## reaction CH2OH* → CH2* + OH* on Si/Ti-terminated C54-TiSi2(131) (axes a < b < c)
r²SCAN+rVV10//rev-vdW-DF2 results
remark: the same calculation in rev-vdW-DF2 missed its lab check
forward activation barrier from the adsorbed reactant: 0.49 eV